[WC] rhombohedral Mg2Zn2Se3Te (space group R3m) (remark: doubtful: it includes the strain energy of another functional's geometry): enthalpy of formation = -0.86 eV/atom
[HSE06] orthorhombic Sr2PdPtSn6 (space group Amm2): enthalpy of formation = -0.65 eV/atom
[PBEsol+D3(BJ)] monoclinic Ba2SrMg2Bi4 (space group C2/m) (remark: doubtful: it includes the strain energy of another functional's geometry): enthalpy of formation = -0.80 eV/atom
[PBEsol] triclinic CuZn2As2O8 (space group P-1): enthalpy of formation = -1.25 eV/atom
[PET-OMAD-S (machine-learned potential)] tetragonal Ba2IrH5 (space group I4mm): enthalpy of formation = -0.59 eV/atom
[HSE06] tetragonal La2Ni (space group I4/mcm): enthalpy of formation = -0.14 eV/atom
[LDA] orthorhombic ordered Ti3Te1.5Se0.5 (space group Amm2) (remark: doubtful: it includes the strain energy of another functional's geometry): enthalpy of formation = -0.68 eV/atom
[RPA@r2SCAN] rhombohedral CdZrN2 (space group R-3m): enthalpy of formation = -0.83 eV/atom
[LDA] cubic VIr (space group Pm-3m) (remark: doubtful): enthalpy of formation = -0.15 eV/atom
[r2SCAN-L] orthorhombic TlCuHfSe3 (space group Cmcm) (remark: doubtful: it includes the strain energy of another functional's geometry): enthalpy of formation = -0.95 eV/atom
[PBEsol] PtCo2Si2 (space group P4/mbm): enthalpy of formation = -0.58 eV/atom
[TM] tetragonal CdSnSb2 (space group I-42d) (remark: doubtful: it includes the strain energy of another functional's geometry): enthalpy of formation = 0.05 eV/atom
[LDA] InAl3PSb3 (space group R3m): enthalpy of formation = -0.22 eV/atom
[SevenNet-0 (machine-learned potential)] orthorhombic ScPdIn (space group Cmcm): enthalpy of formation = -0.69 eV/atom
[r2SCAN] tetragonal CaBeZn2O4 (space group I-42m) (remark: doubtful: it relaxed to a cell whose proportions differ from the given one's by over 8%): enthalpy of formation = -2.28 eV/atom
[PBEsol+D3(BJ)] orthorhombic NaAuO2 (space group Cmcm): enthalpy of formation = -0.74 eV/atom
[PBEsol] hexagonal Ag3Cu (space group P63/mmc): enthalpy of formation = 0.08 eV/atom
[LDA] orthorhombic TiPd5 (space group Cmmm): enthalpy of formation = -0.51 eV/atom
[r2SCAN+SOC] orthorhombic ordered WSi0.75Ge1.25 (space group Imm2): enthalpy of formation = 0.01 eV/atom
[PBEsol+D3(BJ)] tetragonal RbLiMgTe2 (space group I-4m2) (remark: doubtful: it includes the strain energy of another functional's geometry): enthalpy of formation = -1.01 eV/atom
[PBEsol] trigonal Al6N2P3As (space group P3m1): enthalpy of formation = -0.54 eV/atom
[r2SCAN+rVV10] GeBiTe3 (space group P-31m) (remark: doubtful: it includes the strain energy of another functional's geometry): enthalpy of formation = -0.19 eV/atom
[HSE06] BaSrMgIn (space group F-43m) (remark: doubtful: it includes the strain energy of another functional's geometry): enthalpy of formation = -0.28 eV/atom
[r2SCAN] orthorhombic CsAuZnTe2 (space group Cmme): enthalpy of formation = -0.71 eV/atom
[HSE06] hexagonal Sc3Y2GaN6 (space group P-6m2) (remark: doubtful: it includes the strain energy of another functional's geometry): enthalpy of formation = -1.51 eV/atom
[PBEsol] tetragonal Ga2SSe2 (space group I41md): enthalpy of formation = -0.57 eV/atom
[PBEsol] tetragonal HgRh2NiC (space group P4/mmm): enthalpy of formation = 0.03 eV/atom
[BEEF-vdW] Pb3MgSnTe5 (space group R3m): enthalpy of formation = -0.46 eV/atom
[LDA] tetragonal LiCu2VSe4 (space group P-42m): enthalpy of formation = -0.61 eV/atom
[r2SCAN] orthorhombic VAl (space group Cmcm): enthalpy of formation = -0.18 eV/atom
[LDA] monoclinic Na2YBiSe4 (space group P2/m) (remark: doubtful: it includes the strain energy of another functional's geometry): enthalpy of formation = -1.22 eV/atom
[PET-OMat-S (machine-learned potential)] cubic LaCaAuAg (space group F-43m): enthalpy of formation = -0.59 eV/atom